α-cristobalite SiO2(101) with 4.9 single silanols per nm², reaction O-H* + Co(EtCp)2 → O-Co(EtCp)* + EtCpH (first ligand exchange), 1.63 nm² cell
functional: transition-state theory on r2SCAN+rVV10
remark: this method missed its lab check on barriers; a spin crossing wasn't calculated; the products lie above the transition state
log10(k/s⁻¹) from the adsorbed state at 100 °C: -2.8
log10(k/s⁻¹) from the adsorbed state at 200 °C: 0.5
log10(k/s⁻¹) from the adsorbed state at 300 °C: 2.6
log10(k/s⁻¹) from the adsorbed state at 400 °C: 4.1

bare silicon (001) wafer surface, 2×1 reconstructed, reaction SnH4(g) → SnH3* + H* (dissociative adsorption) at the two atoms of one dimer (bare Ge and bare Ge), 2.36 nm² cell
functional: transition-state theory on rev-vdW-DF2//r2SCAN+rVV10
remark: r2SCAN+rVV10 missed its lab check on barriers
log10(k/s⁻¹) from the adsorbed state at 400 °C: 9.0
log10(k/s⁻¹) from the adsorbed state at 600 °C: 9.6

bare (0001) surface of β-Si₃N₄, reaction SiCl3* → SiCl2* + Cl* (further dissociation; following Si2Cl6 → SiCl3* + SiCl3*; the grafted Si is bonded to one N of the surface; SiCl3 = trichlorosilyl), 1.50 nm² cell
functional: transition-state theory on rev-vdW-DF2//r2SCAN+rVV10
remark: not checked against measurements; the starting surface has a lower form
log10 of the rate constant in s⁻¹ at 100 °C: 5.5
log10 of the rate constant in s⁻¹ at 200 °C: 7.0
log10 of the rate constant in s⁻¹ at 300 °C: 8.0
log10 of the rate constant in s⁻¹ at 400 °C: 8.7

otherwise clean Si(001)-2×1 with rebonded SB steps, reaction PH2* → PH* + H* (decomposition of an adsorbed fragment; the group's H moves to a surface Si atom that is three or more bonds from its site, and its P atom bonds to a surface Si atom that is bonded to its site) at two neighbouring rebonded atoms at a step's foot (Si-PH2 and Si-H), 4.73 nm² cell
functional: transition-state theory on r2SCAN+rVV10
remark: this method missed its lab check on barriers; a bare dimer is flat rather than buckled in some state; a spin crossing wasn't calculated; the steps were kept buckled, though a level form with spins is lower in some methods
log10 of the rate constant in s⁻¹ at 400 °C: 4.7
log10 of the rate constant in s⁻¹ at 600 °C: 6.6
log10 of the rate constant in s⁻¹ at 800 °C: 7.8
log10 of the rate constant in s⁻¹ at 1000 °C: 8.6

hydroxylated α-phase Al₂O₃(0001) at 15.3 bridging OH per nm², reaction O-H* + (O)2Ta(NMe2)3* → (O)3Ta(NMe2)2* + HNMe2 (later ligand exchange; following O-H* + Ta(NMe2)5 → O-Ta(NMe2)4* + HNMe2 and then O-H* + O-Ta(NMe2)4* → (O)2Ta(NMe2)3* + HNMe2; the grafted Ta is bonded to two O and one OH of the surface), 1.37 nm² cell
functional: transition-state theory on rev-vdW-DF2//r2SCAN+rVV10
remark: r2SCAN+rVV10 missed its lab check on barriers; the products lie above the transition state
log₁₀(k/s⁻¹) for barrier crossing at 100 °C: 8.7
log₁₀(k/s⁻¹) for barrier crossing at 200 °C: 9.5
log₁₀(k/s⁻¹) for barrier crossing at 300 °C: 10.0
log₁₀(k/s⁻¹) for barrier crossing at 400 °C: 10.4